First-principles data

GeBi2Te4, two-dimensional (2D) nanosheet by MS2 (remark: doubtful) → electron affinity 4.36 eV
TlBr, two-dimensional (2D) nanosheet by LDA → electron affinity 2.37 eV
WSTe, sheet, +0.5% biaxial strain in its plane by PBE (remark: doubtful) → electron affinity 3.15 eV
ordered CrICl0.5Br1.5, two-dimensional (2D) nanosheet, in-plane strain: -0.5%, biaxial by PBE (remark: doubtful) → electron affinity 4.86 eV
CrCl3, two-dimensional (2D) nanosheet, constrained to the CrBr3 lattice by LDA → electron affinity 5.25 eV
InBiNb2S4Se4, two-dimensional (2D) nanosheet by PW91 → electron affinity 5.37 eV
ScSbS3, sheet by PBE (remark: doubtful) → electron affinity 3.85 eV
MnBi2S4, two-dimensional (2D) nanosheet by HSE06 → electron affinity 4.37 eV
TiMo3S6Se2, two-dimensional (2D) nanosheet, in-plane strain: +3%, biaxial by MS2 (remark: doubtful) → electron affinity 5.92 eV
SbInSeTe2, sheet by PBEsol (remark: doubtful) → electron affinity 4.32 eV
MgI2, two-dimensional (2D) nanosheet by PBE → electron affinity 2.82 eV
As2Te3, sheet, +1.6% biaxial strain in its plane by LDA+SOC → electron affinity 4.64 eV
ordered Mo0.5W0.5Te2, two-dimensional (2D) nanosheet by PBE → electron affinity 3.15 eV
Sc2In2SeS3Te2, sheet by r2SCAN (remark: doubtful) → electron affinity 5.19 eV
GeSb2SeTe3, two-dimensional (2D) nanosheet by PBE (remark: doubtful) → electron affinity 5.13 eV
SnBiScTe4, two-dimensional (2D) nanosheet by vdW-DF (remark: doubtful) → electron affinity 3.76 eV
CaCdCl4, two-dimensional (2D) nanosheet, uniaxially strained in-plane by +1.5%, normal to a shortest lattice vector by PBE → electron affinity 4.01 eV
ordered In0.5Ga0.5Se, two-dimensional (2D) nanosheet, in-plane strain: -0.75%, biaxial by PBEsol (remark: doubtful) → electron affinity 4.08 eV
ordered MoSe0.5Te1.5, two-dimensional (2D) nanosheet by PBEsol (remark: doubtful) → electron affinity 3.99 eV
BiSbSeTe2, two-dimensional (2D) nanosheet by HSE06@PBE (remark: doubtful) → electron affinity 4.30 eV
Pt3S3Te2Se, sheet, +1% biaxial strain in its plane by r²SCAN+rVV10 (remark: doubtful) → electron affinity 3.96 eV
MgPbO2, two-dimensional (2D) nanosheet, in-plane strain: +1%, biaxial by HSE06@PBE (remark: doubtful) → electron affinity 2.04 eV
CrBr3, two-dimensional (2D) nanosheet by PBE → electron affinity 4.75 eV
HfSn3S4Se4, two-dimensional (2D) nanosheet by SCAN (remark: doubtful) → electron affinity 5.81 eV
Bi3SbTe6, two-dimensional (2D) nanosheet, in-plane strain: +0.8%, biaxial by MS2 → electron affinity 4.49 eV
ZrSSe, two-dimensional (2D) nanosheet by PBEsol (remark: doubtful) → electron affinity 5.67 eV
PbSeO3, two-dimensional (2D) nanosheet, in-plane strain: +1.5%, biaxial by PBE → electron affinity 1.95 eV
PbI2, two-dimensional (2D) nanosheet by LDA → electron affinity 4.00 eV
BiSb3Se2Te4, two-dimensional (2D) nanosheet, in-plane strain: -0.5%, biaxial by HSE06@PBE → electron affinity 4.19 eV
AsSbS3, two-dimensional (2D) nanosheet by PBEsol (remark: doubtful) → electron affinity 4.89 eV
AsSbSeTe2, sheet by PBEsol (remark: doubtful) → electron affinity 4.04 eV
CaH2O2, two-dimensional (2D) nanosheet by r2SCAN → electron affinity 0.76 eV